Simulation summary

With HSE, we obtain for CsYW2O8 (P2/c) a computed energy band gap of 5.35 eV.
With r²SCAN, we obtain for tetragonal Sr2NiH5 (I4mm, no. 107) a computed energy band gap of 0.29 eV.
Calculations on cubic BaCaTi2O6 (Fm-3m, no. 225) with HSE yield a computed energy band gap of 3.30 eV.
Calculations on tetragonal Na2SrTiO4 (I-4, no. 82) with r2SCANh yield a computed energy band gap of 4.81 eV.
With GGA-PBE, we obtain for monoclinic Zr5SnBi2 (C2/m, no. 12) a computed energy band gap of 0.00 eV.
Calculations on monoclinic Cu2Mn2O5 (C2/m, no. 12) with r²SCAN yield a computed energy band gap of 0.00 eV.
Calculations on monoclinic K5Co2S6 (Cm, no. 8) with r²SCAN yield a computed energy band gap of 0.69 eV.
With HSE, we obtain for cubic NaSbO3 (Fd-3m, no. 227) a computed energy band gap of 3.53 eV. Measurements on NaSbO3 (ilmenite, R-3) find a band gap of 3.6 eV.